Computed values

HSE06 gives a sheet of SnGeTe2 (two layers, turned 180°, Sn over a deeper Te) a theoretical band gap of 0.00 eV. HSE06 predicts that LaCoIn2Bi (space group P4/mmm) has a bulk elastic modulus of 67 GPa. PBEsol predicts that CoPdB2 (space group Pmc21) (superlattice with a 1 + 1 repeat) has a speed of sound (shear waves, polycrystal) of 3.234 km/s and an elastic Debye temperature θD of 521.2 K. MACE-MPA-0 (machine-learned potential) gives CuPtAl3 (space group P2/m) (superlattice with a 1 + 1 repeat) an E_form of -0.60 eV per atom. When AlAs (F-43m) is measured, the band gap is 2.16 eV (298 K). OFR2 predicts that NiAs-type aluminium arsenide has a theoretical band gap of 0.00 eV. LAK gives LaAg2AlIn (space group I4mm) (1 + 1 superlattice) a theoretical band gap of 0.00 eV. LDA gives a free-standing 2D crystal of Sb2S2Te (bilayer, one layer rotated by 180°, S directly above S) a theoretical band gap of 0.90 eV. v2-sregTM predicts that Sc4Hf2TlIn (space group P4/mmm) (3 + 3 superlattice) has a density of states within about 0.4 eV of the Fermi energy of 1.003 states/eV per atom. PBEsol+DMFT gives CrTi2HfN4 (space group Cm) a long-time d-shell moment in the paramagnet (maximum over sites) of 0.765 μ_B, a maximum equal-time d-shell moment of 1.840 μ_B and a mass enhancement m*/m of 2.123. In experiments on TiAl3 (γ, I4/mmm), the formation enthalpy is -142.3 kJ/mol. WC predicts that D023 titanium trialuminide (remark: doubtful: it includes the strain energy of another functional's geometry) has an E_form of -0.41 eV per atom. r2SCAN gives Ba2AgAuIn (space group Pmmn) (superlattice with a 2 + 2 repeat) a mean Au–neighbor distance (10 nearest neighbors) of 3.311 Å. HLE17 gives MgZrCo2Ni2 (space group P-4m2) (superlattice with a 2 + 2 repeat) a density of states within about 0.4 eV of the Fermi energy of 0.705 states/eV per atom, a spin polarization around the Fermi energy of -36.56 % and a highest spin magnetic moment among all atomic sites of 1.328 μ_B.